With DFT (r2SCAN), we obtain for cubic NiAlP in #216 a nearest neighbours (Ni–Al) of 2.35 Å and a nearest neighbours (Ni–P) of 2.35 Å. With r2SCAN+rVV10, we obtain for orthorhombic BaGdAuSe3 in #63 a mean Bader charge (Ba) of 1.46 e, a mean Bader charge (Gd) of 1.85 e, a mean Bader charge (Au) of -0.23 e and a mean Bader charge (Se) of -1.03 e. With r2SCAN+rVV10, we obtain for triclinic C12H20Cl2PdS2 in #2 a nearest neighbours (C–H) of 1.08 Å, a nearest neighbours (C–S) of 1.84 Å, a nearest neighbours (Pd–S) of 2.30 Å and a nearest neighbours (Pd–Cl) of 2.32 Å. Calculations on the 119Sn Mössbauer spectrum of Sr5In4Sn in P4/mmm with DFT (r2SCAN) yield an isomer shift against CaSnO3 or SnO2 (Sn) of 2.27 mm/s, a quadrupole splitting (Sn) of 0.59 mm/s, a field gradient Vzz (Sn) of -7.06 ×10²¹ V/m² and a field gradient's asymmetry (Sn) of 0.00.